initially bare Cu(111), then modified (added Cl: 4.6 per nm²), recoil ejection of Cl from the surface, kick along the outward normal to the Cl atom, which has 3 Cl-Cu bonds to the surface and is outermost, 0.66 nm² cell at 0 K, one trajectory after a recoil of 3.74 eV / r²SCAN molecular dynamics / force pulling the Cl back (at 13.36 fs) 1.84 eV/Å / force pulling the Cl back (at 25.07 fs) 1.74 eV/Å / force pulling the Cl back (at 42.01 fs) 1.33 eV/Å / force pulling the Cl back (at 63.47 fs) 0.73 eV/Å / force pulling the Cl back (at 85.17 fs) 0.38 eV/Å
α-cristobalite SiO2(101) with 4.9 single silanols per nm², then modified (added HCl: 0.6 per nm²), recoil ejection of Cl from the surface, kick along the outward normal to the Cl atom, which has 1 Cl-Si bond to the surface and lies 1.59 Å below the highest atom, 1.63 nm² cell at 0 K, one trajectory after a recoil of 6.793 eV / r²SCAN molecular dynamics / force pulling the Cl back (at 8.79 fs) 3.29 eV/Å / force pulling the Cl back (at 19.29 fs) 2.87 eV/Å / force pulling the Cl back (at 31.29 fs) 2.12 eV/Å / force pulling the Cl back (at 44.79 fs) 1.22 eV/Å / force pulling the Cl back (at 61.29 fs) 0.79 eV/Å / force pulling the Cl back (at 80.79 fs) 0.52 eV/Å
H-capped Si(111) (one H per first-layer Si) functionalized with 5.2 Cl per nm² by displacement of H, recoil ejection of Cl from the surface, outermost Cl atom with 1 Cl-Si bond to the surface, 4.949 eV recoil along the outward surface normal, 1.15 nm² cell, 0 K, single trajectory / r²SCAN molecular dynamics / force pulling the Cl back (at 10.27 fs) 2.76 eV/Å / force pulling the Cl back (at 22.85 fs) 2.35 eV/Å / force pulling the Cl back (at 38.25 fs) 1.81 eV/Å / force pulling the Cl back (at 58.05 fs) 0.92 eV/Å / force pulling the Cl back (at 84.45 fs) 0.29 eV/Å
initially bare monoclinic HfO2(-111), then modified (O replaced by 2 Cl: 0.8 per nm²), recoil ejection of Cl from the surface, 6.731 eV primary knock-on atom Cl, 0.20 Å deeper than the outermost atom, 2 Cl–Hf bonds to the slab, directed along the normal toward vacuum, 1.31 nm² cell, 0 K, one simulation / r²SCAN molecular dynamics (remark: the fragment may still share charge with the slab where its flight was stopped) / force pulling the Cl back (at 80.31 fs) 0.50 eV/Å
(0001)-oriented ruthenium with 5.3 × 10¹⁴ chlorine atoms/cm² added to its bare surface, recoil ejection of Cl from the surface, T = 0 K, cell area A = 0.76 nm², E_recoil = 4.096 eV, outward and ⊥ surface, outermost Cl bound to 3 substrate Ru atoms, single trajectory / r²SCAN molecular dynamics / force pulling the Cl back (at 12.92 fs) 2.03 eV/Å / force pulling the Cl back (at 24.19 fs) 1.90 eV/Å / force pulling the Cl back (at 40.5 fs) 1.41 eV/Å / force pulling the Cl back (at 57.36 fs) 0.91 eV/Å / force pulling the Cl back (at 82.33 fs) 0.51 eV/Å
initially bare Mo(110), then modified (added Cl: 3.6 per nm²), recoil ejection of Cl from the surface, kick along the outward normal to the Cl atom, which has 3 Cl-Mo bonds to the surface and is outermost, 0.84 nm² cell at 0 K, one trajectory after a recoil of 4.735 eV / r²SCAN molecular dynamics / force pulling the Cl back (at 10.29 fs) 1.93 eV/Å / force pulling the Cl back (at 22.45 fs) 1.94 eV/Å / force pulling the Cl back (at 36.83 fs) 1.50 eV/Å / force pulling the Cl back (at 51.08 fs) 1.10 eV/Å / force pulling the Cl back (at 71.48 fs) 0.61 eV/Å / force pulling the Cl back (at 95.55 fs) 0.39 eV/Å
Cl/TiN(100) at a coverage of 8.4 atoms/nm² on the initially bare surface, recoil ejection of Cl from the surface, outermost Cl atom with 1 Cl-Ti bond to the surface, 3.678 eV recoil along the outward surface normal, 0.71 nm² cell, 0 K, single trajectory / r²SCAN molecular dynamics / force pulling the Cl back (at 13.73 fs) 2.31 eV/Å / force pulling the Cl back (at 26.57 fs) 1.83 eV/Å / force pulling the Cl back (at 46.21 fs) 1.17 eV/Å / force pulling the Cl back (at 71.48 fs) 0.47 eV/Å
Si0.5Ge0.5(100)-(2×1), with one Cl on each dimer atom, recoil ejection of Cl from the surface, kick along the outward normal to the Cl atom, which has 1 Cl-Si bond to the surface and lies 0.11 Å below the highest atom, 1.22 nm² cell at 0 K, one trajectory after a recoil of 5.278 eV / r²SCAN molecular dynamics / force pulling the Cl back (at 10.02 fs) 2.86 eV/Å / force pulling the Cl back (at 22.23 fs) 2.50 eV/Å / force pulling the Cl back (at 37.58 fs) 1.96 eV/Å / force pulling the Cl back (at 58.19 fs) 1.04 eV/Å / force pulling the Cl back (at 82.04 fs) 0.46 eV/Å
initially bare W(110), then modified (added Cl: 1.2 per nm²), recoil ejection of Cl from the surface, kick along the outward normal to the Cl atom, which has 3 Cl-W bonds to the surface and is outermost, 0.85 nm² cell at 0 K, one trajectory after a recoil of 4.43 eV / r²SCAN molecular dynamics / force pulling the Cl back (at 10.55 fs) 1.98 eV/Å / force pulling the Cl back (at 23.26 fs) 1.93 eV/Å / force pulling the Cl back (at 38.57 fs) 1.48 eV/Å / force pulling the Cl back (at 54.12 fs) 1.06 eV/Å / force pulling the Cl back (at 77.09 fs) 0.60 eV/Å / force pulling the Cl back (at 103.72 fs) 0.25 eV/Å